First-principles data

crystal	case	theory	remark	principal ²⁷Al hyperfine value (smallest in size) [MHz]	principal ²⁷Al hyperfine value (middle in size) [MHz]	principal ²⁷Al hyperfine value (largest in size) [MHz]
wurtzite aluminium nitride	boron-for-aluminum substitution complexed with a boron-for-aluminum substitution, charge -1, spin 1/2, about C1 symmetry, nucleus: Al with 4 N at 1.88 to 1.93 Å, 2.47 Å from the atom with the most spin	HSE06	this charge is never the stable one; the isotropic part lacks core polarization	1.01	-16.4	-16.7